- S-decorated O vacancy near the interface of amorphous SiO2 on amorphous InGaZnO4, in the amorphous InGaZnO4, 3.3 Å away from interface 1: r²SCAN (remark: one site in one model; includes a wider rearrangement of the stack; a lower structure may be missing; not checked against measurements) binding energy (positive if bound) relative to a free S atom (charge +2 before and after) 1.66 eV
- CH3* on Ir(211) with C5H5 preadsorbed at 1.6 nm⁻², periodic surface cell of 1.82 square nanometres: RPBE//rev-vdW-DF2 (remark: the same calculation in rev-vdW-DF2 missed its lab check on clean surfaces; the clean surface's cell may differ in width) change in adsorption energy from the clean surface (positive if weaker) 0.14 eV
- gaseous Hf(OMe)3(SMe), name: (methanethiolato)trimethoxohafnium: G0W0@ωB97X-D3(BJ)//ωB97X-D3(BJ) (remark: not checked against measurements) binding energy of occupied level 1 (counted from the highest, with levels of like energy grouped) 8.6 eV, binding energy of occupied level 2 (counted from the highest, with levels of like energy grouped) 9.6 eV, binding energy of occupied level 3 (counted from the highest, with levels of like energy grouped) 10.3 eV, binding energy of occupied level 4 (counted from the highest, with levels of like energy grouped) 10.6 eV, binding energy of occupied level 5 (counted from the highest, with levels of like energy grouped) 10.9 eV, binding energy of occupied level 6 (counted from the highest, with levels of like energy grouped) 11.3 eV
- amorphous HfO2 on amorphous In3GaZn2O8, O atom (bonded to 1 H at 1.01 Å, 2 Hf at 2.27 to 2.33 Å and 1 In at 2.36 Å; bonded to the added H; 0.5 Å into the amorphous HfO2 from the interface) at an O vacancy with added 2 H (charge +4; at the interface) in a stack: r2SCAN ΔSCF on HSE06 geometries (remark: atoms' shifts narrowly missed their lab check; one small model of the interface; includes a wider rearrangement of the stack; the passivant doesn't stay bonded at the defect) core-level O 1s binding-energy shift (relative to the mean line inside the amorphous HfO2 without the defect) 1.83 eV